Simulation summary

* Ga<sub>3</sub>AlN<sub>3</sub>As [Cm, #8], aluminum-site cadmium (Cd<sub>Al</sub>) (site 1 of 2), 1 of 4 replaced: hybrid DFT (HSE06) (remark: doubtful: it includes the strain energy of another functional's geometry) ΔE<sub>sub</sub> 2.78 eV
* A15 Nb<sub>3</sub>Pt, niobium-site germanium (Ge<sub>Nb</sub>), 1 of 24 replaced: DFT (r2SCAN) ΔE<sub>sub</sub> 0.03 eV
* BaLaF<sub>5</sub> [C2/c, #15], barium-site potassium (K<sub>Ba</sub>), 1 of 6 replaced: DFT (r2SCAN) ΔE<sub>sub</sub> 7.33 eV
* Mn2Fe4PdNi5 [P2/m], Co substituting for Mn, 1 in 4: DFT (r2SCAN) ΔE<sub>sub</sub> 0.20 eV
* MgIrCoAl [F-43m, #216], cobalt-site zinc (Zn<sub>Co</sub>), 1 of 8 replaced: DFT (PBEsol) ΔE<sub>sub</sub> -0.11 eV
* N<sub>5</sub>S<sub>5</sub>Cl [C2/c, #15], chlorine-site iodine (I<sub>Cl</sub>), 1 of 4 replaced: rVV10 ΔE<sub>sub</sub> 0.58 eV
* Cu<sub>2</sub>HgI<sub>4</sub> [P-42m, #111], iodine-site bromine (Br<sub>I</sub>), 1 of 16 replaced: DFT (r2SCAN) ΔE<sub>sub</sub> -0.20 eV
* Y<sub>4</sub>ZnC<sub>2</sub>Bi [P-6m2, #187], yttrium-site zirconium (Zr<sub>Y</sub>) (site 2 of 2), 1 of 16 replaced: SCAN+rVV10 (remark: doubtful: it includes the strain energy of another functional's geometry) ΔE<sub>sub</sub> -0.63 eV
* ZnS [P3m1, #156], zinc-site germanium (Ge<sub>Zn</sub>) (site 1 of 8), 1 of 24 replaced: WC (remark: doubtful: it includes the strain energy of another functional's geometry) ΔE<sub>sub</sub> 2.14 eV
* In<sub>2</sub>GaBAs<sub>4</sub> [Pm, #6], arsenic-site selenium (Se<sub>As</sub>) (site 7 of 8), 1 of 16 replaced: MACE-MPA-0 (machine-learned potential) ΔE<sub>sub</sub> -0.50 eV
* TlCuS [P4/nmm, #129], copper-site zinc (Zn<sub>Cu</sub>), 1 of 8 replaced: r2SCAN+rVV10 ΔE<sub>sub</sub> -0.13 eV
* Y<sub>5</sub>Ge<sub>3</sub> [P6<sub>3</sub>/mcm, #193], germanium-site gold (Au<sub>Ge</sub>), 1 of 12 replaced: DFT (PBEsol) ΔE<sub>sub</sub> 0.97 eV